First-principles data

Crystal; System; Method; Y-O distance (bond to the leaving group) [Å]
the intermediate in the aqueous cleavage of the Y-O bond of YCl2(H2O)-OY(OH)2(H2O) (a cluster model of Y2O3) by HCl; "3 further explicit waters, etchant at 1 mol/L, its parts already together, a path on which the metal first binds the new group; at this point: with the bond whole and a new group other than water on the metal"; B3LYP-D4/C-PCM; 2.280